DFT results

## bare Mo(110) surface, reaction MoO2Cl2 → MoOCl2* + O* at a full inhibitor layer of pinacolborane (bound by HBpin → BC6H12O2* + ½ H2; 2.6 per nm²), cell footprint 1.54 nm², gas pressure set to 10 Pa
transition-state theory on r2SCAN+rVV10 results
remark: not checked against measurements; from a constrained structure, not a true saddle; the adsorbed precursor is ionized, so this holds only at about one per cell; the top may be a constrained point on the way into the layer; with estimated vibrations
log10 of the prefactor of the reaction from the adsorbed state in s⁻¹ at 400 °C: 11.8
log10(k/s⁻¹) from the adsorbed state at 400 °C: 0.8

## bare W(110), reaction AlMe2(OiPr) → AlMe(OiPr)* + Me* (AlMe2(OiPr) = isopropoxodimethylaluminium) at a full inhibitor layer of butanethiol (bound by BuSH → C4H9S* + ½ H2; 6.1 per nm²), less one molecule per cell,, 1.48 nm² cell
rev-vdW-DF2//r2SCAN+rVV10 results
remark: not checked against measurements; from a constrained structure, not a true saddle; the inhibitors move aside, over an unknown barrier; the reference layer relaxed to a lower form; the top may be a constrained point on the way into the layer
ΔETS (vs. separated reactants): 0.38 eV
change in transition-state energy on inhibition, inhibited minus uninhibited, most favourable site on each surface: 2.94 eV

## bare Pt(111) surface, reaction [C2H3O2]* + Ru(tmm)(CO)3 → [C2H3O2]Ru(tmm)(CO)2* + CO (Ru(tmm)(CO)3 = tricarbonyl(trimethylenemethane)ruthenium) at a full inhibitor layer of acetic acid (bound by AcOH → C2H3O2* + ½ H2; 7.2 per nm²), less one molecule per cell,, 1.67 nm² of surface per supercell
optB88-vdW//r2SCAN+rVV10 results
remark: not checked against measurements
E(adsorbed products) − E(separated reactants): -0.93 eV
reaction energy between isolated reactants and isolated products: 0.85 eV

## a-InGaZnO4 (6.9 OH/nm²), reaction O-H* + Ru(EtCp)2 → O-Ru(EtCp)* + EtCpH (Ru(EtCp)2 = bis(ethylcyclopentadienyl)ruthenium) at a full inhibitor layer of aniline (bound by aniline + OH* → C6H6N* + H2O; 4.3 per nm²), less one molecule per cell,, cell footprint 1.16 nm², gas pressure set to 10 Pa
transition-state theory on optB88-vdW//r2SCAN+rVV10 results
remark: not checked against measurements; a spectator ligand has slipped on or left its metal; an upper limit; from a constrained structure, not a true saddle; one patch of a glass that a learned potential made; the slab has a lower form; with estimated vibrations
log kb (base 10, backward reaction, s⁻¹) at 250 °C: 12.0
log10 γ (γ = reaction probability per collision) at 250 °C: -26.2